DFT-HSE06 gives Pb4Sn3Se7 (lead tin selenide) (space group R3m) a calculated minimum direct energy gap of 0.289 eV. DFT-HSE06 predicts that SnGeSc4S8 (space group R3m) has a calculated minimum direct energy gap of 1.777 eV and a hole conductivity effective mass (directional harmonic mean) of 0.802 m_e. DFT-HSE06 predicts that Sc6WO12 (space group R-3) (+2% uniaxial strain along [1-100]) has a calculated minimum direct energy gap of 4.822 eV, a strain-induced change in total energy of 2.915 meV per atom and a uniaxial normal stress (compression negative) of 3.694 GPa. DFT (LDA) predicts that C10H8N2Se2 (space group P21/c) has a calculated minimum direct energy gap of 2.453 eV.